| Formula | Space group | System | Theory | Remark | Result |
|---|---|---|---|---|---|
| CoSi<sub>2</sub> | #225 | Ar interstitial defect (Ar<sub>i</sub>) | RPBE | not checked against measurements; a host atom left its site as it relaxed; may depend on the cell's size | defect formation energy relative to the lowest-energy Ar site at the Co-rich limit where a native defect becomes spontaneous 2.91 eV; defect formation energy relative to the lowest-energy Ar site at the Si-rich limit where a native defect becomes spontaneous 3.79 eV; defect formation energy relative to the lowest-energy Ar site, with chemical potentials halfway between their extremes 3.34 eV |
| dehydrated a-SiO<sub>2</sub> surface carrying free OH groups (1.4 per nm²) alongside strained, exposed Si atoms | - | P atom (bonded to 3 H, and to Si of the surface) of intact adsorbed PH3, coverage 0.69 per nm² | HSE06 ΔSCF on r²SCAN+rVV10 geometries | its lab check passed, but had no case like this; one small patch, and a learned potential made the glass; the surface is metastable, as it has a lower form | E<sub>B</sub>(P 2p3/2) (adsorbate-free surface E<sub>vac</sub> = 0, calibrated to one experimental line) 138.63 eV |
| bixbyite Sc<sub>2</sub>O<sub>3</sub> | - | F–H complex (F<sub>O</sub>–H<sub>i</sub>), charge 0, atom: Sc with 1 H at 1.97 Å, 5 O at 2.05 to 2.20 Å and 1 F at 2.47 Å, 2.0 Å from the defect | r²SCAN | - | QTAIM atomic charge of Sc in the ground state 2.03 e; Sc Bader charge variation ΔQ with respect to the perfect lattice -0.04 e |
| amorphous In-Ga-Zn-O (In:Ga:Zn = 3:1:1) | - | In atom (bonded to 7 O; 3.96 Å from the defect) at an O vacancy holding two H (charge 0; as two H on metals; the missing O was bonded to 2 In and 2 Zn; nearest metals Zn at 1.9 Å, In at 2.2 Å, Zn at 2.5 Å, In at 2.5 Å and Zn at 3.0 Å) | HSE06 on r²SCAN geometries | such values missed their lab check, which had only other elements; a learned potential made the glass; the sign means little, as η is near 1 | QCC C_Q for In-115 155 MHz |